Simulation summary

r2SCAN molecular dynamics predicts that the recoil ejection of HfCl from the surface of reconstructed clean m-HfO<sub>2</sub>(001) surface, subsequently with O exchanged for 2 Cl (2.8 per nm²) (outward-normal kick to the whole HfCl group incl. shared ligands, 4 Hf-O, 1 Hf-Cl and 1 Cl-Hf bonds to the surface, Hf 3.39 Å below the highest atom, 1.06 nm² cell, 0 K, one trajectory, 17.78 eV recoil, departing fragment = kicked atoms plus ligands that stayed on them, minus any that broke away) (remark: may be off, as the trajectory didn't conserve energy well) has a KE_⊥ of the departing fragment at 14.46 fs of 15.28 eV, a KE_⊥ of the departing fragment at 27.07 fs of 11.90 eV, a KE_⊥ of the departing fragment at 44.39 fs of 8.51 eV, a KE_⊥ of the departing fragment at 65.39 fs of 6.23 eV, a KE_⊥ of the departing fragment at 86.39 fs of 4.61 eV and a KE_⊥ of the departing fragment at 112.9 fs of 3.40 eV. r2SCAN molecular dynamics predicts that the recoil ejection of SiH from the surface of H-Si(100)(2×1) with one Si-H bond on each dimer atom (kick 50° from the outward normal at a random open azimuth to the group SiH as a whole, which has 3 Si-Si bonds to the surface and whose Si lies 1.39 Å below the highest atom, 1.18 nm² cell at 0 K, one trajectory after a recoil of 10.14 eV, the departing fragment being the kicked atoms with any ligands that hung on them, less any that have broken away) has a KE_⊥ of the departing fragment at 10.08 fs of 3.59 eV, a KE_⊥ of the departing fragment at 21.02 fs of 2.41 eV, a KE_⊥ of the departing fragment at 36.19 fs of 1.21 eV, a KE_⊥ of the departing fragment at 56.91 fs of 0.70 eV, a KE_⊥ of the departing fragment at 80.11 fs of 0.73 eV and a KE_⊥ of the departing fragment at 105.1 fs of 0.44 eV.